| formula | symmetry | system | functional | result | expt. |
|---|---|---|---|---|---|
| Y$_{2}$C$_{3}$I | C2/m, No. 12 | nonmagnetic calculation | r²SCAN+rVV10 | density ρ 4.15 g cm⁻³; cohesion energy 6.04 eV per atom; DOS at the Fermi level 0.233 per eV per atom | - |
| NaAgSnTe$_{2}$ | Pnma, No. 62 | - | r²SCAN+rVV10 | density ρ 5.96 g cm⁻³; ΔE vs. competing phases 14 meV per atom; cohesion energy 3.02 eV per atom | - |
| Mg7Hg8ReSe8S8 | R3m | - | r²SCAN+rVV10 | density ρ 5.77 g cm⁻³; ΔE vs. competing phases 219 meV per atom; cohesion energy 2.97 eV per atom | - |
| MgSc$_{5}$Nb$_{6}$O$_{24}$ | P1, No. 1 | - | r2SCAN meta-GGA | density ρ 4.73 g cm⁻³; ΔE vs. competing phases 33 meV per atom; cohesion energy 6.80 eV per atom | - |
| LaRh$_{2}$B$_{2}$ | I4/mmm, No. 139 | - | DFT (PBEsol) | density ρ 8.19 g cm⁻³; DOS at the Fermi level 0.32 per eV per atom | - |
| HfTi2Hg4 | I4/mmm | - | r2SCAN meta-GGA | density ρ 12.98 g cm⁻³; ΔE vs. competing phases 32 meV per atom; cohesion energy 2.59 eV per atom; DOS at the Fermi level 0.61 per eV per atom | - |
| Li3Ag4Cd6In7S20 | I-4 | - | r2SCAN meta-GGA | density ρ 4.38 g cm⁻³; ΔE vs. competing phases 24 meV per atom; cohesion energy 3.25 eV per atom | - |
| CsPa$_{2}$P$_{3}$ | P-3m1, No. 164 | - | r2SCAN meta-GGA | density ρ 6.89 g cm⁻³; ΔE vs. competing phases 21 meV per atom; cohesion energy 5.07 eV per atom; DOS at the Fermi level 0.85 per eV per atom | - |
| Cs$_{5}$RbPtTe$_{2}$ | Pm, No. 6 | - | r²SCAN+rVV10 | density ρ 4.86 g cm⁻³; ΔE vs. competing phases 27 meV per atom; cohesion energy 2.61 eV per atom | - |
| HoCoC | P42/mmc | - | r2SCAN meta-GGA | density ρ 8.75 g cm⁻³; ΔE vs. competing phases -52 meV per atom; DOS at the Fermi level 0.25 per eV per atom | - |
| KMn$_{2}$FeO$_{6}$ | C2/m, No. 12 | - | r²SCAN+U | density ρ 3.56 g cm⁻³; ΔE vs. competing phases 2 meV per atom | - |
| La$_{6}$RhIr$_{2}$ | C2/c, No. 15 | - | r2SCAN meta-GGA | density ρ 7.34 g cm⁻³; ΔE vs. competing phases 29 meV per atom; cohesion energy 5.44 eV per atom; DOS at the Fermi level 0.75 per eV per atom | - |
| In$_{2}$Sn$_{4}$Te | P-3m1, No. 164 | - | r2SCAN meta-GGA | density ρ 5.53 g cm⁻³; ΔE vs. competing phases 63 meV per atom; cohesion energy 2.95 eV per atom; DOS at the Fermi level 0.30 per eV per atom | - |
| Rb$_{2}$CaH$_{2}$F$_{2}$ | I4/mmm, No. 139 | - | r²SCAN+rVV10 | density ρ 2.94 g cm⁻³; ΔE vs. competing phases -5 meV per atom; cohesion energy 3.48 eV per atom | - |
| monoclinic CuO | C2/c, No. 15 | - | r²SCAN+U | density ρ 6.22 g cm⁻³; ΔE vs. competing phases 9 meV per atom | density = 6.4 g/cm³ (tenorite) |
| PbAc$_{2}$Sc$_{2}$S$_{7}$ | Cmc2$_{1}$, No. 36 | - | r²SCAN+rVV10 | density ρ 5.32 g cm⁻³; cohesion energy 5.46 eV per atom | - |
| Ga$_{32}$As$_{8}$P$_{23}$N | C222, No. 21 | - | r²SCANh | density ρ 4.53 g cm⁻³ | - |
| Cd$_{7}$AlP$_{16}$ | P1, No. 1 | - | r²SCANh | density ρ 3.96 g cm⁻³ | - |
| 2H ε-GaSe | - | - | rev-vdW-DF2 | density ρ 4.94 g cm⁻³; ΔE vs. competing phases -68 meV per atom | GaSe (hexagonal, P63/mmc): density = 5.03 g/cm³ |
| RbAgTe | Pmma | - | r2SCAN meta-GGA | density ρ 4.71 g cm⁻³; ΔE vs. competing phases 54 meV per atom; cohesion energy 2.68 eV per atom | - |
| Ba5Ag6C32 | P-3m1 | - | r²SCAN+rVV10 | density ρ 4.55 g cm⁻³; ΔE vs. competing phases 28 meV per atom; cohesion energy 6.54 eV per atom; DOS at the Fermi level 0.20 per eV per atom | - |
| Ag$_{3}$TaTe$_{4}$ | I-42m, No. 121 | - | r2SCAN meta-GGA | density ρ 6.55 g cm⁻³; ΔE vs. competing phases 129 meV per atom; cohesion energy 3.34 eV per atom | - |
| terbium iridium iodide Tb6IrI10 | P-1, No. 2 | - | r²SCAN+rVV10 | density ρ 6.36 g cm⁻³; ΔE vs. competing phases -6 meV per atom | - |
| ZrPd$_{2}$ | I4/mmm, No. 139 | - | r2SCAN meta-GGA | density ρ 9.80 g cm⁻³; ΔE vs. competing phases 12 meV per atom; cohesion energy 5.42 eV per atom; DOS at the Fermi level 0.58 per eV per atom | - |
| Bi2Cr3O12 | C2/c | - | r²SCAN+rVV10 | density ρ 5.71 g cm⁻³; ΔE vs. competing phases 35 meV per atom; cohesion energy 4.64 eV per atom | - |
| Ta$_{15}$C$_{16}$ | Im-3m, No. 229 | - | r2SCAN meta-GGA | density ρ 13.70 g cm⁻³; cohesion energy 8.37 eV per atom; DOS at the Fermi level 0.229 per eV per atom | - |
| ScRu$_{2}$Al$_{2}$ | I4/mmm, No. 139 | - | r2SCAN meta-GGA | density ρ 6.71 g cm⁻³; ΔE vs. competing phases -11 meV per atom; cohesion energy 5.48 eV per atom; DOS at the Fermi level 0.43 per eV per atom | - |
| NaY$_{11}$Zr$_{3}$TcO$_{24}$ | P1, No. 1 | - | r²SCANh | density ρ 5.03 g cm⁻³; ΔE vs. competing phases 101 meV per atom | - |
| Os$_{2}$SbP$_{7}$ | P1, No. 1 | - | r²SCAN+rVV10 | density ρ 6.88 g cm⁻³; ΔE vs. competing phases 342 meV per atom; cohesion energy 4.59 eV per atom | - |
| Ac$_{3}$S$_{4}$ | I-43d, No. 220 | - | r2SCAN meta-GGA | density ρ 7.25 g cm⁻³; ΔE vs. competing phases 34 meV per atom; cohesion energy 5.63 eV per atom; DOS at the Fermi level 0.92 per eV per atom | - |
| Ba$_{4}$Cu$_{3}$O$_{6}$(SO$_{4}$) | I-43m, No. 217 | - | r²SCAN+U | density ρ 5.80 g cm⁻³; ΔE vs. competing phases 148 meV per atom | - |
| NiAu$_{3}$ | P4/mmm, No. 123 | - | r2SCAN meta-GGA | density ρ 17.16 g cm⁻³; ΔE vs. competing phases 54 meV per atom; cohesion energy 3.68 eV per atom; DOS at the Fermi level 0.20 per eV per atom | - |